Calculated properties

Within PBEsol+SOC, zirconium incorporated on the niobium sublattice (Zr<sub>Nb</sub>) in AsNbO<sub>5</sub> (P4/n) (1 in 4) is found to have a total spin moment m<sub>s</sub> of the cell of 1 μ_B, a largest single-site spin moment (m<sub>max</sub>) of 0.478 μ_B and a largest orbital moment magnitude on any atom of 0.078 μ_B.

the (100) AlBaGa<sub>3</sub> surface (I4mm) (13.6 Å film) was studied in PBEsol (remark: doubtful), where its electronic density of states near the Fermi level (within about 0.2 eV) equals 0.456 states/eV per atom.

Iodine incorporated on the tellurium sublattice (I<sub>Te</sub>) (site 1 of 2) in Mo<sub>3</sub>NbSe<sub>6</sub>Te<sub>2</sub> (P3m1) (1 in 8) was studied in rVV10, where its ΔE<sub>sub</sub> equals 0.5 eV.

InN<sub>3</sub>Sc<sub>2</sub> (P4/nmm) was studied in GW (G0W0@r²SCAN), where its theoretical lowest direct band-gap energy E<sub>dir</sub> equals 1.331 eV.

Within MACE-MPA-0+D3(BJ) (machine-learned potential), BiSb5Se6Te3 (Cm) is found to have a modulus of rigidity (Hill average) of 17.01 GPa, a Hill-averaged Young's modulus of 44.39 GPa and a Hill-averaged Poisson ratio of 0.305.

Br<sub>4</sub>H<sub>4</sub>Hf<sub>4</sub>STe<sub>3</sub> (R3m) was studied in r²SCAN+D3(BJ), where its E<sub>form</sub> equals -1.2 eV per atom.

Chlorine incorporated on the sulfur sublattice (Cl<sub>S</sub>) (site 3 of 3) in ordered WS<sub>1.5</sub>Se<sub>0.5</sub> (Imm2) (1 in 12) was studied in LDA, where its theoretical largest energy gap near the Fermi level equals 0.492 eV and its theoretical highest occupied to lowest unoccupied eigenvalue gap equals 0.000 eV.

The (110) surface of Nb5Cr4Fe (P4/mmm) (4.3 Å film) was studied in r²SCAN, where its electronic density of states near the Fermi level (within about 0.2 eV) equals 0.821 states/eV per atom, its spin polarization around the Fermi energy equals -16.51 % and its largest single-site spin moment (m<sub>max</sub>) equals 2.571 μ_B.

the (110) Cl<sub>6</sub>Cs<sub>2</sub>MnTl surface (Fm-3m) (11.2 Å film) was studied in PBEsol, where its surface energy equals 0.2 J m-2.

Within PBE0, Ca4SnGeTe6 (C2/m) is found to have an average volume per atom of 32 A^3/atom.

Within r²SCAN+D3(BJ), Pt<sub>2</sub>S<sub>2</sub>Se<sub>4</sub>Zr (Cm) is found to have an average volume per atom of 22 A^3/atom.

Within HSE06, Zr8CN7 (P4/mmm) is found to have an electronic density of states near the Fermi level (within about 0.4 eV) of 0.258 states/eV per atom.

A neutral vacant palladium site (Va<sub>Pd</sub>) (14-fold site) in Ag<sub>2</sub>Ni<sub>3</sub>Pd<sub>3</sub>Sn<sub>4</sub> (P2/m) (24-atom cell) was studied in PBEsol, where its electronic density of states near the Fermi level (within about 0.4 eV) equals 0.408 states/eV per atom.

Mg3CdCu6Ga2 (P3m1) was studied in r²SCAN+D4, where its electronic density of states near the Fermi level (within about 0.4 eV) equals 0.225 states/eV per atom.

Within N12-SX, the (100) AsBaFMg surface (P4/nmm) (10.9 Å film) is found to have a theoretical band gap of 1.9 eV.

Neutral antisite scandium on the zinc sublattice (Sc<sub>Zn</sub>) in AlCuScZn (F-43m) (32-atom cell) was studied in LDA, where its electronic density of states near the Fermi level (within about 0.4 eV) equals 0.406 states/eV per atom.